Compound	System	Method	Remark	Thermochemical threshold Eth(0 K) [eV]
O⁻ + AsCl3⁺ ion-pair channel of gas-phase AsOCl3 under electron impact	-	CCSD(T)//ωB97X-D3(BJ)	not checked against measurements	12.10
dissociative (e,2e) reaction of gas-phase SnF3Br leading to neutral SnF2Br and the F⁺ ion	-	ωB97M-V//ωB97X-D3(BJ)	not checked against measurements	21.97
electron-attachment-induced fragmentation of vapor-phase MoSF2 into MoF2⁻ and neutral S	-	PBE0-D3(BJ)//ωB97X-D3(BJ)	not checked against measurements; a ground state's spin is unsure	3.19
gas-phase dissociative ionization e⁻ + SbMe2(iPr) → SbMe(iPr) + CH3⁺ + 2 e⁻	-	r²SCAN-D4//ωB97X-D3(BJ)	not checked against measurements	12.47
Cl⁻ + Ge(NH2)3⁺ ion-pair channel of gas-phase GeCl(NH2)3 under electron impact	-	ωB97M-V//ωB97X-D3(BJ)	not checked against measurements	6.71
dissociative (e,2e) reaction of gas-phase SeCl4 leading to neutral SeCl3 and the Cl⁺ ion	-	r²SCAN-D4//ωB97X-D3(BJ)	not checked against measurements	14.90
the gas-phase dissociative ionization e⁻ + Hdmae → dmae⁺ (rearranged) + H + 2 e⁻	parent molecule: 2-dimethylaminoethanol, dmae: 2-dimethylaminoethoxyl radical	r²SCAN-D4//ωB97X-D3(BJ)	-	9.24
gas-phase dissociative electron attachment e⁻ + AlH2(SiMe3) → AlH(SiMe3) + H⁻	-	B2GP-PLYP-D3(BJ)//ωB97X-D3(BJ)	not checked against measurements	2.88
SH⁺ + Si(SH) + 2e⁻ fragmentation channel of gas-phase Si(SH)2 under electron impact	-	r²SCAN-D4//ωB97X-D3(BJ)	not checked against measurements	13.85
gas-phase EI fragmentation pathway Sb(NH2)2 + e⁻ → [Sb(NH2)]⁺ + NH2 + 2e⁻	-	CCSD(T)//ωB97X-D3(BJ)	not checked against measurements	9.90
gas-phase dissociative electron attachment e⁻ + WO(NMe2)2 → WO(NMe2)⁻ + NMe2	-	B2GP-PLYP-D3(BJ)//ωB97X-D3(BJ)	not checked against measurements; a ground state's spin is unsure	3.32
the gas-phase ion-pair formation e⁻ + InMe3(PH3) → InMe2(PH3)⁺ + CH3⁻ + e⁻	-	PBE0-D3(BJ)//ωB97X-D3(BJ)	not checked against measurements	7.96
F⁻ + InHCl⁺ ion-pair channel of gas-phase InHFCl under electron impact	-	CCSD(T)//ωB97X-D3(BJ)	not checked against measurements	8.89
gas-phase dissociative attachment (e + SiCl2(NH3) → NH3 + SiCl2⁻)	-	CCSD(T)//ωB97X-D3(BJ)	not checked against measurements	-0.33
gas-phase dissociative ionization e⁻ + Hf(NEtMe)4 → Hf(NEtMe)3⁺ (rearranged) + NEtMe + 2 e⁻	-	PBE0-D3(BJ)//ωB97X-D3(BJ)	not checked against measurements	8.75
the gas-phase dissociative ionization e⁻ + SnCl4(thf) → SnCl4 + THF⁺ + 2 e⁻	thf: tetrahydrofuran	PBE0-D3(BJ)//ωB97X-D3(BJ)	not checked against measurements	9.56